tetragonal ordered Ge0.5Si2.5N4 in I-4; PET-OMat-S (machine-learned potential); softest optical mode frequency at q = 0 (negative if unstable) 224.6 cm⁻¹